HfNb2AlC4 in #47 by DFT (r2SCAN) => density of states within about 0.2 eV of the Fermi energy 0.220 states/eV per atom
Ga7P3As3Sb in #160, uniaxial strain ∥ [0001]: +1.2% by DFT (r2SCAN) => volume 22.6 A^3/atom
NbZrTa2N4 in #25 by DFT (LDA) => density of states within about 0.2 eV of the Fermi energy 0.341 states/eV per atom
CaAlGa2 in #63 by DFT (r2SCAN) => density of states within about 0.2 eV of the Fermi energy 0.342 states/eV per atom